crystal & symmetry & theory & result \\
\hline
Li$_{3}$FeVP$_{4}$O$_{14}$ & P1, No. 1 & r2SCAN+U & spacing between the uppermost valence band and the next one of like spin 2.07 eV; separation of the valence-band edges of the two spin channels 0.50 eV \\
VNiFr$_{2}$S$_{4}$ & Fddd, No. 70 & r2SCAN+rVV10 & spacing between the uppermost valence band and the next one of like spin 0.00 eV \\
Ta$_{2}$Co$_{2}$O$_{7}$ & C2/m, No. 12 & r2SCAN+U & spacing between the uppermost valence band and the next one of like spin 0.06 eV \\
Pu$_{2}$SrRb$_{3}$O$_{9}$ & Cm, No. 8 & r2SCAN & spacing between the uppermost valence band and the next one of like spin 0.83 eV \\
trirutile WV$_{2}$O$_{6}$ & - & r2SCAN+U & spacing between the uppermost valence band and the next one of like spin 0.00 eV \\
FeGdTeO$_{6}$ & P$\bar{3}$1c, No. 163 & r2SCAN+U & spacing between the uppermost valence band and the next one of like spin 0.00 eV \\
Cs2Cu3TiF12 & P21/c & r2SCAN & spacing between the uppermost valence band and the next one of like spin 0.00 eV \\
ScCoAg$_{2}$F$_{7}$ & Imma, No. 74 & r2SCAN+U & spacing between the uppermost valence band and the next one of like spin 0.07 eV \\